First-principles data

low-density amorphous InGaZnO4 (5.24 g/cm³), In atom (bonded to 6 O; 2.69 Å from the defect) at an O vacancy (charge +2; the missing O was bonded to 1 In and 2 Ga; nearest metals Ga at 1.9 Å, Ga at 2.2 Å, In at 2.7 Å, Ga at 3.2 Å and Zn at 3.5 Å) / r2SCAN (remark: not checked against measurements; a learned potential made the glass; without the cell's charged background, about 0.2 eV higher per unit of positive charge; with the core hole its sign may differ) / ΔEB(In 1s, initial state) with respect to the pristine-film In average: 0.62 eV / initial-state chemical shift of the In 1s XPS binding energy from the same atom's defect-free value: 0.13 eV